Computed values

iron difluoride (space group C2/m, no. 12) by HSE06 -> magnetic moment 0.44 μB/atom [experimental value: FeF2 (amorphous): saturation moment per atom = 1.3 μB (film, approximate; saturated at high field, below 21 K, magnetization)]